DFT results

According to rSCAN, MgZnNi₄O₈ [I4̄] has a largest spin moment on one atom of 0.857 μB.